Calculations on the (110) surface of half-Heusler LiCdAs (space group F-43m) (ending in LiCdAs over LiCdAs) with r2SCAN yield an E_surf of 0.58 J/m2.